Computed values

Ru2ZnSn(110) surface in P4/mmm | r²SCAN (remark: on (110), next to Ru) | barrier to splitting adsorbed H2O in r2SCAN 0.79 eV | barrier to splitting gaseous H2O in r2SCAN 0.42 eV | energy of H2O's fragments side by side in r2SCAN -0.12 eV | transition-state energy for splitting H2O in r2SCAN 0.42 eV
CdZnIn2Ga2Sn2As4P4 in P1, spin-unpolarized | r²SCAN+rVV10 | density 5.13 g/cm³ | cohesive energy 3.28 eV/atom
AlBO3 in Pnma | r²SCAN | density 3.49 g/cm³ | energy above competing phases 49 meV/atom | cohesive energy 6.57 eV/atom
LaAl3SiC4 in I4/m | r²SCAN | net magnetic moment 0.0 μB/atom
Sb2Se2S in R-3m | HSE06+D3 | volume 25 Å³/atom
hexagonal Nd(OH)3 | r²SCAN | formation energy -2.1 eV/atom; vs experimental value: formation enthalpy -1413 kJ/mol (hexagonal, 298 K)
BiBeO(PO4) in P21/c, (10-2) slab | r²SCAN | ionization energy 6.5 eV
LaCo7Hg2 in R3m | r²SCAN | density 10.32 g/cm³ | energy above competing phases 324 meV/atom | cohesive energy 3.62 eV/atom | states at Fermi level 0.56 per eV per atom
NaBeB3O6 in C2221 | r²SCAN | energy above competing phases 73 meV/atom
Be2GeSi7O18 in P1 | r²SCAN | net magnetic moment 0.0 μB/atom
CaSi4O9(20-1) surface in C2 | r²SCAN | surface energy 1.4 J/m2
LiTiTa3N5 in Cmcm | r²SCAN | shear modulus 212 GPa | Young's modulus 513 GPa